With r2SCAN, we obtain for an O atom (bonded to 2 In and 2 Zn; 2.23 Å from the defect) at an O vacancy (charge +2; the missing O was bonded to 2 In and 2 Zn; nearest metals In at 2.0 Å, Zn at 2.5 Å, In at 2.6 Å, Zn at 3.1 Å and Zn at 3.3 Å) in low-density a-InGaZnO<sub>4</sub> (ρ = 5.53 g/cm³) (remark: not checked against measurements; a learned potential made the glass; includes a lasting rearrangement of the glass; without the cell's charged background, about 0.2 eV higher per unit of positive charge; with the core hole its sign may differ) an O 1s BE shift (initial state only) vs. mean O BE of the defect-free film of 0.08 eV and an initial-state ΔBE(O 1s) vs. the same atom without the defect of 0.17 eV.